| compound | case | theory | remark | result |
|---|---|---|---|---|
| Ruddlesden-Popper Sr₅Ti₄O₁₃ with 1 Ti replaced by Sn per 2 formula units | stress-free, space group C2 | r2SCAN+rVV10 | not checked against measurements | effective coordination number (ECN) of titanium 6; maximum titanium offset with respect to its site in the ideal structure 0.11 Å; average Sn bond length 2.035 Å; shortest Sn bond length 2.033 Å; effective coordination number (ECN) of tin 6; maximum tin offset with respect to its site in the ideal structure 0.01 Å |
| calcium and titanium co-doped Al₀.₇₅Sc₀.₂₅N, rocksalt phase, at 8.33% and 8.33% of the cation sites, respectively | stress-free, one quasi-random Al28Sc12Ti4Ca4N48 cell | r2SCAN+rVV10 | - | effective CN of Ti 5.7; average bond length of Ti 2.076 Å; effective CN of N 5.5; average bond length of N 2.097 Å |
| Ti:Hf₀.₇₅Zr₀.₂₅O₂ in the antipolar Pbca phase, 3.12 cation% Ti | stress-free, one quasi-random Hf23Zr8TiO64 cell | r2SCAN+rVV10 | - | effective CN of Ti 6.4; average bond length of Ti 2.043 Å; effective CN of Hf 6.9; average bond length of Hf 2.134 Å; effective CN of Zr 6.8; average bond length of Zr 2.146 Å |